Simulation summary

According to SCAN, Ge<sub>5</sub>Si<sub>2</sub>C in P3m1, #156 (remark: doubtful: it includes the strain energy of another functional's geometry) has an energy of formation of 0.35 eV per atom.
At the revPBE level, Ge<sub>2</sub>SiN<sub>4</sub> in R3m, #160 (remark: doubtful: it includes the strain energy of another functional's geometry) shows an energy of formation of -0.16 eV per atom.
At the SevenNet-l3i5 (machine-learned potential) level, Mg<sub>3</sub>PdAu<sub>8</sub> in P-4m2, #115 shows an energy of formation of -0.25 eV per atom.
According to SevenNet-l3i5 (machine-learned potential), PtPd<sub>2</sub> in Cmcm, #63 has an energy of formation of -0.04 eV per atom.
According to SCAN, Ga<sub>7</sub>P<sub>4</sub>Sb<sub>3</sub> in Cm, #8 (Cm ordering, 52% unlike pairs) (remark: doubtful: it includes the strain energy of another functional's geometry) has an energy of formation of -0.27 eV per atom.
At the DFT-PBEsol level, ordered NiGe<sub>0.25</sub>Si<sub>0.75</sub> in R3, #146 (remark: doubtful: it includes the strain energy of another functional's geometry) shows an energy of formation of -0.39 eV per atom.
When Mg3Bi2 (P-3m1) is measured, the formation enthalpy is -155 kJ/mol (La2O3 type (D5_2), 298 K). According to DFT-PBE, α-Mg3Bi2 in P-3m1 has an energy of formation of -0.21 eV per atom.
According to PET-OMat-S (machine-learned potential), ordered Sn<sub>0.5</sub>Ge<sub>2.5</sub>V<sub>2</sub> in Imm2, #44 has an energy of formation of 0.13 eV per atom.
According to DFT-PBEsol, InLiO in P4/mmm, #123 has an energy of formation of -1.18 eV per atom.
As measured, Mg3Sb2 (α, P-3m1) has a formation enthalpy of -71.74 kcal/mol, or -0.6222 eV/atom (298 K). At the DFT-r2SCAN level, Mg<sub>3</sub>Sb<sub>2</sub> in Pn-3m, #224 shows an energy of formation of -0.38 eV per atom.
At the PBE+D3(BJ) level, TaSnW<sub>2</sub>S<sub>8</sub> in Pmm2, #25 shows an energy of formation of -0.70 eV per atom.
At the DFT-PBE level, YNi2Ga2C in I4/mmm shows an energy of formation of -0.24 eV per atom.
At the PET-OMat-S (machine-learned potential) level, V2S3Te in Imm2 (remark: doubtful: it includes the strain energy of another functional's geometry) shows an energy of formation of -0.70 eV per atom.
At the PW91 level, monoclinic HfMoSi$_{6}$Ta in P2, no. 3 (remark: doubtful: it includes the strain energy of another functional's geometry) shows an energy of formation of -0.44 eV per atom.
According to PBE+U, Ca<sub>3</sub>Gd<sub>2</sub>Co<sub>17</sub>Ge<sub>8</sub> in Amm2, #38 has an energy of formation of -0.24 eV per atom.
At the DFT (LDA) level, ordered Hg<sub>0.5</sub>Cd<sub>0.5</sub>S in P3m1, #156 shows an energy of formation of -0.60 eV per atom.